Simulation summary

## gas-phase reaction Zr(allyl)Cl3 → ZrCl3 + allyl
r2SCAN-D4//PBE0-D3(BJ) results
remark: not checked against measurements
BDE at 298 K: 248.4 kJ/mol

## isolated slab with 8 metal-atom layers built from bulk P21/c ZrO2 in the (110) orientation, with 3 NH3 taken up on each face per 39 Å² cell
LDA on r2SCAN+rVV10 geometries results
remark: not checked against measurements
surface energy (mean of both faces, relative to the crystal and free NH3 at 0 K): 0.02 J m⁻²
energy above the monoclinic bulk (space group P21/c), with NH3 referenced to the free molecule at 0 K: 7.3 meV per cation
[E(slab + n NH3) − E(bare slab) − n E(NH3)]/n: -1.234 eV

## amorphous In-Ga-Zn-O (In:Ga:Zn = 1:1:2), O atom (bonded to 1 In, 1 Ga and 2 Zn; 3.13 Å from the defect) at interstitial H (charge -1; as a hydroxyl; nearest metals Zn at 2.3 Å, Zn at 2.3 Å, Ga at 2.5 Å, Ga at 2.8 Å and In at 3.0 Å)
r²SCAN results
remark: such values missed their lab check; a learned potential made the glass; metals trap two of the electrons, and in HSE06 such forms are almost never as stable as charge +1
¹⁷O NMR quadrupolar coupling parameter C_Q: -2.04 MHz
electric field gradient asymmetry parameter: 0.35

## InGaZnO4 (amorphous), O atom (bonded to 1 In, 2 Ga and 1 Zn; 2.64 Å from the defect) at an O vacancy holding two H (charge 0; as two H on metals; the missing O was bonded to 1 In, 1 Ga and 1 Zn; nearest metals Ga at 1.9 Å, Zn at 2.3 Å, In at 2.5 Å, Ga at 2.8 Å and Ga at 3.1 Å)
r²SCAN results
remark: not checked against measurements; a learned potential made the glass; includes a lasting rearrangement of the glass; with the core hole its sign may differ
O 1s BE shift (initial state only) vs. mean O BE of the defect-free film: 0.39 eV
initial-state O 1s core-level shift (CLS) from the same atom's binding energy in the pristine structure: 0.17 eV

## ZrO2 in the polar orthorhombic Pca2_1 structure with La replacing 3.12% and Y replacing 3.12% of the cations, charge-balanced by vacancies on 1.56% of the O sites, stress-free, one quasi-random Zr30LaYO63 cell, single domain, axis 1 the long one and 3 along the polarization as counted from fluorite
r2SCAN+rVV10 results
remark: not checked against measurements
piezoelectric tensor component d33: -3.1 pm/V
piezoelectric tensor component d31: -1.7 pm/V
piezoelectric tensor component d32: -4.0 pm/V
piezoelectric tensor component d15: -2.8 pm/V
piezoelectric tensor component d24: 8.0 pm/V
effective piezoelectric coefficient d33,f of a clamped film along c: -4.89 pm/V

## a-SiO2 surface at a coverage of 4.1 OH/nm², band of the bend of CH bonded to two C and Hf (the 5th highest in wavenumber of 5 such; 3 modes per cell) at the reacting site before the step O-H* + O-Hf(C5H5)(NMe2)2* → (O)2Hf(C5H5)(NMe2)* + HNMe2 (earlier: HfCp(NMe2)3 binds at O-H and loses NMe2 as HNMe2), 1.5 nm² cell
rev-vdW-DF2 results
remark: such values missed their lab check in r2SCAN+rVV10; one small patch, and a learned potential made the glass
intensity-weighted ⟨ν̃_harm⟩: 796 1/cm

## HfO2/SiO2 on a (001)-oriented silicon substrate, O atom (bonded to 4 Hf at 2.10 to 2.23 Å; 4.9 Å into the amorphous HfO2 from the SiO2/HfO2 interface nearest the channel's upper face) in a stack
HSE results
remark: one small model of the interface
net charge on O from ground-state IAO population analysis: -0.78 e

## polar orthorhombic (Pca21) ZrO2 with Y on 6.25% of the cation sites and compensating vacancies on 1.56% of the O sites, stress-free, one quasi-random Zr30Y2O63 cell, uniform polarization reversal with oxygen crossing the cation planes, through Pbcm
GGA-PBEsol results
remark: not checked against measurements
transition-state energy for polarization switching, relative to the initial polar state: 136.3 meV per formula unit
E_reversed − E_initial (dopants fixed in place): 2.4 meV per formula unit
spontaneous polarization P_s (half the switched charge along c): 66.5 μC cm⁻²